Calculated properties

Calculations on an O atom (bonded to C, and to Hf of the surface) of intact adsorbed CF3COOH on bare monoclinic HfO2(-111) (coverage 0.76 per nm²) with r²SCAN+rVV10 (remark: at best metastable, as a reacted form is lower; a bond of the surface opens) yield a bond distance R(O–C) of 1.31 Å, an adsorbate–surface O–Hf bond length of 2.05 Å and a vertical distance above the highest heavy atom of the adsorbate-free surface of 0.7 Å.